Computed values

Within PBEsol, PtCoGeSi [P2_1, monoclinic] is found to have a density of states within about 0.2 eV of the Fermi level of 0.378 states/eV per atom. Within PBE, a (10-11) slab of hcp elemental iron (11.2 Å thick film) (remark: doubtful) is found to have a mean distance to the nearest neighbour of 2.361 Å, a distance between the film's outermost nuclei of 9.479 Å and a shortest distance between two atoms of 2.299 Å. A (110) surface slab of AlCu (about 10 Å thick, with bismuth in place of the outermost aluminum) was studied in PBE, where its work function equals 3.52 eV. A Hg atom occupying an Al lattice site in AlIn2As3 [Cm, monoclinic] (sublattice concentration 1/5) was studied in PBE, where its calculated widest gap near the Fermi level equals 0.200 eV and its calculated gap between filled and empty levels equals 0.000 eV.